Formula, Symmetry, Case, Functional, Remark, Result
(001)-oriented As4PdPt surface, P21/c, slab thickness = 6.0 Å, DFT-r2SCAN, -, EA 4.84 eV
Hf3SSe2Te3, R3, "2D sheet, thickness of 2 layers", DFT (LDA), -, calculated bandgap 0.00 eV
In2Ga4PSb5, P3m1, "Sn substituting for Sb (site 1 of 5), 1 in 20", DFT-r2SCAN, "doubtful: the moment doesn't fit the electron count, so bands are partly filled on this k-mesh", total spin magnetic moment of the cell 0.767 Bohr magnetons; max. atomic spin moment m_s 0.099 Bohr magnetons
CrPd9Ta2, P4/mmm, -, vdW-DF-C09, -, mean density of states in a window of roughly ±0.4 eV centred on E_F 0.508 states/eV per atom; spin polarisation near the Fermi level 44.33 %; max. atomic spin moment m_s 3.667 Bohr magnetons